DFT results

Q: What does ωB97M-V/SMD//B3LYP-D4 give for the second transition state in the aqueous cleavage of the Si-N bond of SiF2-NH in the ring SiF2NH(SiH2NH)2 (a cluster model of silicon nitride) by water (helped by H3PO4) (3 further explicit waters, etchant at 1 mol/L, associative path; at this point: H transfer)?
A: The Si-N Wiberg bond order (bond to the leaving group) is 0.76, the partial charge on the central Si from IAO population analysis is 1.89 e and the IAO charge on the leaving N is -1.17 e.